DFT results

1. Cd₂Rb₂O₃ [P2₁/c, No. 14]: r²SCAN net spin moment 0.00 μB/atom